Computed values

## 4H-SiC (space group P63mc), O on C's site next to a vacancy of Si, 4H polytype, charge +1, spin 3/2, on the hexagonal site of C and the quasi-cubic site of Si, about Cs symmetry, nucleus: C with 4 Si at 1.88 to 1.90 Å, 2.9 Å from the atom with the most spin, mean of 4 alike
PBEsol on HSE06 geometries results
remark: a state with opposed spins is lower; not HSE06's ground state
¹³C isotropic hyperfine parameter a_iso: 5.98 MHz
axial component b of the carbon-13 hyperfine tensor (A∥ = a + 2b): 1.73 MHz
Voronoi atomic spin population ρ: 0.051 electrons

## C (space group Fd-3m), interstitial C next to interstitial C, charge +1, spin 1/2, about C2h symmetry, nucleus: C with 4 C at 1.55 to 1.65 Å, 2.4 Å from the atom with the most spin, mean of 2 alike
DD-PBE0 on HSE06 geometries results
¹³C isotropic hyperfine parameter a_iso: 39.7 MHz
axial component b of the carbon-13 hyperfine tensor (A∥ = a + 2b): 1.38 MHz
Voronoi atomic spin population ρ: 0.015 electrons